- LiH₃NCl (P2₁): rev-vdW-DF2 transverse elastic wave velocity in the polycrystal 2.370 km/s, Debye temperature from elastic constants 347.3 K
- W₂Ru₄IrPt (P1): PET-MAD-S 1.6 (machine-learned potential) transverse elastic wave velocity in the polycrystal 2.991 km/s, Debye temperature from elastic constants 408.6 K
- Cd3HgSe4 (Pmm2): r2SCAN transverse elastic wave velocity in the polycrystal 1.562 km/s, Debye temperature from elastic constants 170.4 K
- CoNi12Li3 (P4/mmm): PBEsol transverse elastic wave velocity in the polycrystal 3.157 km/s, Debye temperature from elastic constants 481.0 K
- TiIn₃C₃ (P6₃/mmc), fixed ScIn₃C₃ cell: PBEsol transverse elastic wave velocity in the polycrystal 2.180 km/s, Debye temperature from elastic constants 295.4 K
- Sr2HgGe (P4/mmm), P4/mmm order with 67% unlike pairs: PET-OMAD-S (machine-learned potential) transverse elastic wave velocity in the polycrystal 1.881 km/s, Debye temperature from elastic constants 202.8 K
- SrRu2GeAs (Fmm2), Fmm2 order: PET-OMAD-S (machine-learned potential) transverse elastic wave velocity in the polycrystal 2.799 km/s, Debye temperature from elastic constants 347.8 K
- V₆NiP (P3): PET-OMat-S (machine-learned potential) transverse elastic wave velocity in the polycrystal 3.839 km/s, Debye temperature from elastic constants 548.0 K
- HfFeAs (P-62m): PBEsol (remark: not the ground state) transverse elastic wave velocity in the polycrystal 2.388 km/s, Debye temperature from elastic constants 325.8 K
- TaMnAl2 (P4/mmm): PBEsol transverse elastic wave velocity in the polycrystal 3.101 km/s, Debye temperature from elastic constants 422.4 K
- CaIn2I4 (C2/m): r2SCAN transverse elastic wave velocity in the polycrystal 1.075 km/s, Debye temperature from elastic constants 102.6 K
- LaCoSiP (P4/nmm): r2SCAN transverse elastic wave velocity in the polycrystal 3.105 km/s, Debye temperature from elastic constants 385.4 K